First-principles data

According to HSE06, triclinic C$_8$H$_{15}$NO$_2$ (No. 2) has a calculated energy gap of 6.75 eV.
At the r²SCAN+U+rVV10 level, tetragonal MnAgTl$_2$Cl$_6$ (No. 87) shows a DOS at E$_F$ with SOC of 0.12 per eV per atom.
According to r²SCAN, hexagonal NbSnSe$_2$ (No. 194) has a volume of 23.7 Å3/atom.
At the r²SCAN level, tetragonal Zn$_5$RhNi$_4$ (No. 123) shows a volume-normalised absorption cross-section of a small spherical particle in water over 400–700 nm of 24 μm²/μm³ and a volume-normalised absorption cross-section of a small spherical particle in water over 700–1350 nm of 5.3 μm²/μm³.